compound & space group & functional & remark & result \\
\hline
SrSc$_{2}$Si$_{3}$O$_{10}$ & No. 11 & r2SCAN & - & single-crystal elastic constant C46 21.9 GPa \\
beta-Li$_{5}$AlO$_{4}$ & - & r2SCAN & - & single-crystal elastic constant C44 74.6 GPa; single-crystal elastic constant C55 49.4 GPa; single-crystal elastic constant C66 45.9 GPa \\
MnSc$_{2}$CrO$_{6}$ & No. 14 & r2SCAN+U & - & single-crystal elastic constant C44 98.9 GPa; single-crystal elastic constant C55 88.0 GPa; single-crystal elastic constant C66 111 GPa; single-crystal elastic constant C15 20.6 GPa; single-crystal elastic constant C25 8.6 GPa; single-crystal elastic constant C35 1.0 GPa \\
Zr6PdZn5 & Immm & r2SCAN & - & single-crystal elastic constant C11 184 GPa; single-crystal elastic constant C12 97.9 GPa; single-crystal elastic constant C13 67.9 GPa; single-crystal elastic constant C22 137 GPa; single-crystal elastic constant C23 110 GPa; single-crystal elastic constant C33 181 GPa \\
Pt$_{2}$CrS$_{6}$ & No. 12 & r2SCAN+rVV10 & - & single-crystal elastic constant C46 4.7 GPa \\
Zr4PdN2 & Cmcm & r2SCAN & - & single-crystal elastic constant C44 82.1 GPa; single-crystal elastic constant C55 112 GPa; single-crystal elastic constant C66 113 GPa \\
C$_{10}$H$_{14}$Cu$_{2}$I$_{2}$N$_{4}$Se$_{2}$ & No. 14 & r2SCAN+rVV10 & - & single-crystal elastic constant C46 -1.4 GPa \\
La$_{4}$SnSeS$_{2}$ & No. 10 & r2SCAN+rVV10 & - & single-crystal elastic constant C44 58.7 GPa; single-crystal elastic constant C55 58.5 GPa; single-crystal elastic constant C66 42.4 GPa; single-crystal elastic constant C15 -25.5 GPa; single-crystal elastic constant C25 23.2 GPa; single-crystal elastic constant C35 0.2 GPa \\
C14H12ClN5 & P-1 & r2SCAN+rVV10 & - & single-crystal elastic constant C44 7.4 GPa; single-crystal elastic constant C55 7.2 GPa; single-crystal elastic constant C66 9.4 GPa; single-crystal elastic constant C14 0.6 GPa; single-crystal elastic constant C15 0.9 GPa; single-crystal elastic constant C16 -1.5 GPa \\
NaCu$_{2}$(SeO$_{4}$)$_{2}$(OH)$_{2}$ & No. 12 & r2SCAN & - & single-crystal elastic constant C11 73.3 GPa; single-crystal elastic constant C12 31.6 GPa; single-crystal elastic constant C13 30.0 GPa; single-crystal elastic constant C22 82.6 GPa; single-crystal elastic constant C23 38.9 GPa; single-crystal elastic constant C33 79.2 GPa \\
Sr$_{2}$Pd$_{4}$As$_{3}$ & No. 119 & r2SCAN & - & single-crystal elastic constant C11 133 GPa; single-crystal elastic constant C12 68.8 GPa; single-crystal elastic constant C13 69.2 GPa; single-crystal elastic constant C33 152 GPa; single-crystal elastic constant C44 31.8 GPa; single-crystal elastic constant C66 29.6 GPa \\
C$_{6}$H$_{6}$N$_{2}$O$_{4}$ & No. 7 & r2SCAN+rVV10 & - & single-crystal elastic constant C46 2.1 GPa \\
Ba2Pt4Zn3Sn & P-4m2 & r2SCAN & elastically unstable & single-crystal elastic constant C11 114 GPa; single-crystal elastic constant C12 46.7 GPa; single-crystal elastic constant C13 84.0 GPa; single-crystal elastic constant C33 128 GPa; single-crystal elastic constant C44 31.1 GPa; single-crystal elastic constant C66 -4.7 GPa \\
Gd$_{7}$LuO$_{12}$ & No. 24 & r2SCAN & - & single-crystal elastic constant C11 209 GPa; single-crystal elastic constant C12 111 GPa; single-crystal elastic constant C13 111 GPa; single-crystal elastic constant C22 211 GPa; single-crystal elastic constant C23 111 GPa; single-crystal elastic constant C33 211 GPa \\
Fe$_{2}$Pd$_{6}$Ag & No. 12 & r2SCAN & - & single-crystal elastic constant C46 0.6 GPa \\
Co$_{2}$B$_{2}$O$_{5}$ & No. 2 & r2SCAN+U & - & single-crystal elastic constant C45 -10.9 GPa; single-crystal elastic constant C46 10.4 GPa; single-crystal elastic constant C56 -7.3 GPa \\